Zn4B6O13 (I-43m) / r²SCAN / volumetric mass density 4.26 g/cm^3 / signed distance to the hull of all other phases (positive above) -32 meV/atom / E_coh 5.74 eV/atom
La5Au2Bi3Sb2 (P-3m1) / r²SCAN+rVV10 / volumetric mass density 8.66 g/cm^3 / signed distance to the hull of all other phases (positive above) 43 meV/atom / E_coh 4.67 eV/atom / density of states at the Fermi energy 0.45 per eV per atom
CuAl2SiO6 (P1) / r²SCAN+U / volumetric mass density 4.67 g/cm^3 / signed distance to the hull of all other phases (positive above) 123 meV/atom
CaAl2S4 (P-3m1) / r²SCAN / volumetric mass density 2.32 g/cm^3 / signed distance to the hull of all other phases (positive above) 114 meV/atom / E_coh 4.54 eV/atom
Cu3Zn2TaO6 (C2/m) / r²SCAN / volumetric mass density 6.92 g/cm^3 / signed distance to the hull of all other phases (positive above) 62 meV/atom / E_coh 4.87 eV/atom
NaLiCdGeO4 (Pc) / r²SCAN / volumetric mass density 4.46 g/cm^3 / signed distance to the hull of all other phases (positive above) 10 meV/atom / E_coh 4.20 eV/atom
Nd10SiO4(AsO4)9 (I-4) / r²SCAN / volumetric mass density 6.08 g/cm^3 / signed distance to the hull of all other phases (positive above) 22 meV/atom
Y3Au3Sb4 (I-43d) / r²SCAN / volumetric mass density 9.18 g/cm^3 / signed distance to the hull of all other phases (positive above) -43 meV/atom / E_coh 4.20 eV/atom; vs measured: density = 9.35 g/cm³ (directly measured density)
LaBi14TcO8Se16 (P4mm) / r²SCAN+rVV10 / volumetric mass density 7.90 g/cm^3 / signed distance to the hull of all other phases (positive above) 89 meV/atom / E_coh 3.64 eV/atom
Rb3VO4 (P2_13) / r²SCAN / volumetric mass density 3.86 g/cm^3 / signed distance to the hull of all other phases (positive above) 15 meV/atom / E_coh 4.62 eV/atom
BaZnBe2O4 (P-62c) / r²SCAN / volumetric mass density 4.88 g/cm^3 / signed distance to the hull of all other phases (positive above) 41 meV/atom / E_coh 5.37 eV/atom
TbFeSi (P4/nmm) / r²SCAN / volumetric mass density 7.37 g/cm^3 / signed distance to the hull of all other phases (positive above) 53 meV/atom / density of states at the Fermi energy 0.77 per eV per atom
Mg3ZnO4 (I4/mmm) / r²SCAN / volumetric mass density 4.46 g/cm^3 / signed distance to the hull of all other phases (positive above) 22 meV/atom / E_coh 4.86 eV/atom
YHf5S8 (Cm) / revTPSS / volumetric mass density 7.43 g/cm^3 / density of states at the Fermi energy 0.32 per eV per atom
BiTaO4 (P2/c) / r²SCAN / volumetric mass density 9.43 g/cm^3 / signed distance to the hull of all other phases (positive above) 30 meV/atom / E_coh 6.00 eV/atom; vs measured: BiTaO4 (phase not stated): density = 9.149 g/cm³ (from XRD lattice parameters)
CuMgO2 (Cmme) / r²SCAN+U / volumetric mass density 5.27 g/cm^3 / signed distance to the hull of all other phases (positive above) 29 meV/atom